GGA-PBEsol predicts that the strained Rh/Co₃/Rh₁/Ag₁ heterostructure (ε = −0.5%) has a magnet + cap strain energy of 1.77 J/m2. r²SCAN gives C15 YAl₂ a net spin moment of 0.0 μ_B/atom.